Calculated properties

r2SCAN gives LaScGe2 (space group Pnma) a 450 nm reflectance of 46 %, a 550 nm reflectance of 43 %, a 633 nm reflectance of 41 % and a 650 nm reflectance of 41 %.
r2SCAN gives Zr8Sn4CN3 (space group P-3m1) a 450 nm reflectance of 55 %, a 550 nm reflectance of 52 %, a 633 nm reflectance of 49 % and a 650 nm reflectance of 49 %.
r2SCAN gives Dy2ReB6 (space group Pbam) a 450 nm reflectance of 41 %, a 550 nm reflectance of 42 %, a 633 nm reflectance of 40 % and a 650 nm reflectance of 40 %.
r2SCAN gives YHfAs2 (space group R-3m) a 450 nm reflectance of 39 %, a 550 nm reflectance of 34 %, a 633 nm reflectance of 31 % and a 650 nm reflectance of 30 %.